Calculated properties

Calculations on grain-boundary diffusion of H in the Σ9 (114)[1-10] symmetric tilt boundary of bcc W with DFT-PBEsol (remark: the same calculation in r2SCAN missed its lab check) yield an energy penalty for substitutional occupancy by H relative to its most stable state there of 1.94 eV and an excess energy of H on an interstitial site over the most favorable H configuration there of 0.00 eV.